1. Langmuir–Hinshelwood step BH$_{3}$* + Cl* → BH$_{2}$* + HCl* on the (110) surface of Mo precovered with 5.3 Cl per nm², surface cell area 1.12 nm²: harmonic transition-state theory on r2SCAN+rVV10//rev-vdW-DF2 (remark: the same calculation in rev-vdW-DF2 missed its lab check on clean surfaces' barriers; the layer rearranges into a higher form than its reference, and a lower one may exist; an adsorbed state may be short-lived) log10 of the reverse rate coefficient in s⁻¹ per surface site at 300 °C, for unit coverages of the reacting species 10.3